When willemite-II silicon nitride is calculated with GGA-PBE, the calculated band gap E$_g$ is 4.04 eV. In the lab, Si3N4 (amorphous) shows a band gap of 5.0 eV (298 K). We ran GGA-PBEsol on ZrGeSi$_2$O$_8$ (P3m1) and found that its calculated band gap E$_g$ is 4.37 eV. When ordered Cd$_{0.2}$Hg$_{0.8}$S (I$\bar{4}$m2) is calculated with HSE, the calculated band gap E$_g$ is 0.62 eV. When Li2O (Pn-3m) is calculated with GW (G₀W₀@LDA), the calculated band gap E$_g$ is 4.75 eV. When Li2O (Fm-3m) is measured, the band gap is 8.0 eV (single crystal). We ran HSEsol on an atomically thin sheet of GeSb$_2$Se$_4$ (-2% in-plane uniaxial strain perpendicular to the shortest lattice vector) and found that its calculated band gap E$_g$ is 0.31 eV. When HfTaSnS$_6$ (P3m1) is calculated with LDA, the calculated band gap E$_g$ is 0.00 eV. When an atomically thin sheet of SnBrI (with the lattice vectors of PbBrI) is calculated with PBE+D3(BJ), the calculated band gap E$_g$ is 2.19 eV. We ran PBE+D3(BJ) on HfSn$_3$Se$_8$ (P$\bar{4}$m2) (pressurized to 4 GPa) and found that its calculated band gap E$_g$ is 0.00 eV. When Ag$_2$MnSnS$_4$ (I$\bar{4}$2m) is calculated with GGA-PBE, the calculated band gap E$_g$ is 0.00 eV. When Ag2MnSnS4 (monoclinic) is measured, the band gap is 2.0 eV. We ran TPSS on chromium mononitride (CrN) (P$\bar{6}$m2) (biaxial ε$_∥$ = -1.2%, (11$\bar{2}$0) plane) and found that its calculated band gap E$_g$ is 0.00 eV. When BaSrZr$_2$O$_6$ (P4/mmm) is calculated with WC, the calculated band gap E$_g$ is 3.21 eV. We ran GW (G₀W₀@PBE) on scandium aluminate (ScAlO$_3$) (R3c) (with the lattice vectors of GaAlO$_3$) and found that its calculated band gap E$_g$ is 7.64 eV.